Calculated properties

- PtS (space group P42/mmc), +0.75% biaxial strain in the (001) plane: GW (G0W0 from PBE) calculated smallest direct gap 1.412 eV [experiment: PtS (tetragonal, B17, P42/mmc): band gap = 0.64 eV (polycrystal, thermal gap, p-type)]
- rhombohedral Pb<sub>2</sub>SrP<sub>2</sub>O<sub>8</sub> (space group R-3m, no. 166): HSE06 hybrid DFT calculated smallest direct gap 5.494 eV
- WMoSe<sub>4</sub>, 2D slab: HSE06 hybrid DFT calculated smallest direct gap 2.165 eV
- tetragonal CaSrSn<sub>2</sub>O<sub>6</sub> (space group P4/mmm, no. 123): PBE0@PBE calculated smallest direct gap 4.103 eV
- rhombohedral gallia (space group R3m, no. 160): LAK calculated smallest direct gap 2.948 eV [experiment: Ga2O3 (β, monoclinic, C2/m): smallest direct gap = 4.76 eV]
- Sn2Ge2SSe3 (space group Pm), +3% biaxial strain in the (001) plane: HSE06@PBE calculated smallest direct gap 1.637 eV
- trigonal MgZn<sub>5</sub>O<sub>6</sub> (space group P3m1, no. 156), (0001) in-plane biaxial strain of +2%: DFT (PBE) calculated smallest direct gap 1.244 eV
- monoclinic SnGeS<sub>2</sub>Se<sub>2</sub> (space group Pm, no. 6), +0.8% axial strain in the [001] direction: DFT-LDA (remark: doubtful: the gap is so narrow that the bands may be crossed or inverted) calculated smallest direct gap 0.388 eV
- NbCl5 (space group I4/m): rev-vdW-DF2 calculated smallest direct gap 1.732 eV [experiment: NbCl5 (C2/m): band gap = 2.7 eV]
- KBaF₃ (space group Pm3̄m, #221): HSE06@PBE calculated smallest direct gap 6.682 eV
- orthorhombic GaB<sub>2</sub>As<sub>3</sub> (space group Imm2, no. 44), (001) plane strained biaxially by +1%, remaining dimensions unchanged: HSE06@PBE calculated smallest direct gap 1.548 eV
- monoclinic Cs<sub>2</sub>LiGaH<sub>4</sub>F<sub>2</sub> (space group C2/m, no. 12): GW (G0W0 from PBE) calculated smallest direct gap 4.858 eV